Computed values

Q: What does optB88-vdW//r2SCAN+rVV10 give for the reaction O-[C3H9Si]* + WOCl4 → O-WOCl3* + [C3H9Si]Cl at a full inhibitor layer of (dimethylamino)trimethylsilane (bound by SiMe3(NMe2) + H* → SiC3H9* + C2H7N; 2.7 per nm²), less one molecule per cell, on amorphous Al2O3 with 7.2 OH per nm² (1.11 nm² cell) (remark: not checked against measurements; one patch of a glass that a learned potential made; the slab has a lower form)?
A: The transition-state energy referenced to the reactants at infinite separation is -0.12 eV, the activation barrier from the adsorbed state is 1.32 eV, the ΔE, separated reactants → adsorbed products is -1.49 eV and the reaction energy from the separated reactants to the separated products is -0.74 eV.